Pb2Bi2S5 (#164)
functional: LAK
hole effective mass mh* harmonically averaged over directions: 0.645 m_0